* monoclinic HfO2 (P21/c), Ta on Hf's site next to interstitial N: HSE (remark: Ta_Hf–N_i(-2) can rearrange into a lower defect; Ta_Hf–N_i can rearrange into a lower defect) metastable (-1/-2) double acceptor level above the valence band 2.79 eV, metastable (-1/-2) double acceptor level below the conduction band 2.90 eV